Simulation summary

N12 predicts that CsRbPdH2 (Cmcm) has a mean electron mass of 0.38 electron masses.

r²SCAN+D3(BJ) predicts that a sheet of GaSe2 (P-1) (2 layers) has a mean electron mass of 0.30 electron masses.